Calculated properties

Ga on As's site near the interface of Al2O3 on As-terminated GaAs(001), 9.4 Å into the GaAs from interface 2, the lower As-terminated (001) face of GaAs against Al2O3, at a site bonded to 4 Ga by DFT-r2SCAN (remark: one site in one model; shallow levels aren't counted) -> stable defect charge at E_F − E_V = 0, with E_V that of GaAs 0.00 e, equilibrium charge state with E_F at the conduction band edge of GaAs -2 e
otherwise bare InAs(110), reaction CH3* + H* → CH4(g) (recombinative desorption) at two bonded surface atoms (In-CH3 and As-H), surface cell area 1.57 nm² by transition-state theory on ωB97M-V//r2SCAN+rVV10 (remark: r2SCAN+rVV10 missed its lab check on barriers) -> log10 of the rate constant in s⁻¹ at 400 °C -0.2, log10 of the rate constant in s⁻¹ at 550 °C 2.2, log10 of the rate constant in s⁻¹ at 700 °C 3.9